Simulation summary

Formula  Case  Functional  Remark  Energy gained by moving H from an interstitial site 6.8 Å into 4H-SiC to the bound site, E<sub>F</sub> at the conduction-band edge of 4H-SiC [eV]
C on Si's site with added H near the interface of nitrided SiO2 on 4H-SiC(11-20)  0.9 Å into the 4H-SiC from interface 1  r2SCAN  one site in one model; not checked against measurements  2.35